First-principles data

* C4H9NO4Se in Pc, monoclinic, P = 3 GPa: rVV10 V/N 9 Å³ per atom
* Ge1 Nb1 in Immm, orthorhombic: GGA-PBEsol average DOS within approximately ±0.2 eV of the Fermi level 0.313 states/eV per atom, ⟨v_F⟩ 3.146 10⁵ m/s, shear modulus (VRH average) 70.29 GPa, modulus of elasticity (Hill average) 183.6 GPa, VRH Poisson's ratio 0.306, v_L (polycrystal) 5.611 km/s